Computed values

1L-MoSe2 on polar 1L-CuBiP2Se6, 2×2 on 1×1 cells, the polar layer strained to fit, the polar layer's dipole towards MoSe2, which lies on its side with the Cu | rev-vdW-DF2 (remark: not checked against measurements) | valence band edge of MoSe2 relative to the vacuum below the polar layer: -5.837 eV | conduction band offset (MoSe2's edge minus the polar layer's): 0.364 eV | conduction band edge of MoSe2 relative to the vacuum below the polar layer: -4.324 eV